Task: estimate the RPBE//rev-vdW-DF2 result for the formation of MoO2(NH)Cl* and H* from MoO2(NH2)Cl* on the Mo/N-terminated β-Mo2N(001) slab (remark: this method puts whole depositions too far uphill; the program warned about an electronic state).
Answer: reaction energy (each species adsorbed separately) 0.57 eV

Task: estimate the transition-state theory on r²SCAN+rVV10 result for trichloro(propyl)silane adsorbed on bare Mo(110) (1.12 nm² cell, gas at 10 Pa).
Answer: log10 of the equilibrium fractional coverage by the intact molecule, ignoring reactions (250 °C) -4.2

Q: What does r²SCAN+rVV10 give for zinc blende GaN with Mg on 25% of the cation sites and Nb on 12.5% of the cation sites (stress-free, one quasi-random Ga30Mg12Nb6N48 cell) (remark: not checked against measurements)?
A: The lattice constant a is 4.586 Å.

Q: What does RPBE on rescaled r²SCAN geometries give for a free-standing 1.8 nm thick (112) film of TaAs (space group I41md) (16 atomic layers, unlike faces with the top one Ta-terminated) (remark: not checked against measurements)?
A: The excess energy over the bulk crystal (0 K) is 0.203 eV/atom and the excess energy per nominal surface area (0 K) is 1.65 J/m².

Q: What does HSE06 at r²SCAN's lattice give for a F_O-Mg_Si pair in low quartz (SiO2) (C1 geometry, q = -1)?
A: The bond length F-Si (at the defect) is 1.604 Å.

Task: estimate the RPBE result for a 3-atom Mo cluster on bare W-terminated WC(0001) (most stable structure located, not reacted with the substrate) (remark: the same calculation in r2SCAN+rVV10 missed its lab check).
Answer: binding energy per atom against isolated adatoms (positive if bound) 0.25 eV, energy to detach one atom as an isolated adatom 0.52 eV, energy per atom relative to the bulk metal 1.02 eV and binding energy per atom against free atoms (positive if bound) 4.63 eV

Task: estimate the B2GP-PLYP-D3(BJ)//ωB97X-D3(BJ) result for dissociative electron attachment to gas-phase AlCl(NCO) producing AlCl⁻ and NCO (remark: not checked against measurements).
Answer: thermochemical threshold energy at 0 K 3.20 eV

Task: estimate the r2SCAN result for an O atom (bonded to 1 In, 1 Ga and 1 Zn at 1.83 to 2.05 Å) in reduced-density amorphous InGaZnO4 (ρ = 4.75 g cm⁻³) (melt-quench model no. 1, without defects) (remark: such values missed their lab check; a learned potential made the glass).
Answer: quadrupole coupling C_Q of ¹⁷O 4.46 MHz and field-gradient asymmetry η 0.31